{"compound": "TiB2", "space_group": "P6/mmm, no. 191", "system": "Sn hopping between interstitial positions", "method": "RPBE on r2SCAN geometries", "remark": "not checked against measurements", "energy cost of the true interstitial over the most stable form, where it replaces a host atom on its site [eV]": 2.54}
{"compound": "Ta5N6", "space_group": "P6_3/mcm, no. 193", "system": "Hf hopping between interstitial positions", "method": "PBEsol on r2SCAN geometries", "remark": "not checked against measurements", "energy cost of the true interstitial over the most stable form, where it replaces a host atom on its site [eV]": 0.16}
{"compound": "ZrB2", "space_group": "P6/mmm, no. 191", "system": "Cd hopping between interstitial positions", "method": "RPBE on r2SCAN geometries", "remark": "not checked against measurements", "energy cost of the true interstitial over the most stable form, where it replaces a host atom on its site [eV]": 4.61}
{"compound": "MoP", "space_group": "P-6m2, no. 187", "system": "W hopping between interstitial positions", "method": "PBEsol on r2SCAN geometries", "remark": "not checked against measurements", "energy cost of the true interstitial over the most stable form, where it replaces a host atom on its site [eV]": 0.04}